Calculations on hexagonal Ca6GaN5 in P6_3/mcm with MACE-MPA-0 (machine-learned potential) yield a compression modulus of 76 GPa.

With PET-OMat-S (machine-learned potential), we obtain for trigonal Ti2Mo5CrN8 in P3m1 (under biaxial strain of +3% in the (0001) plane) an E_strained − E_unstrained of 29.67 meV per atom and a mean biaxial stress (tension positive) of 15.22 GPa.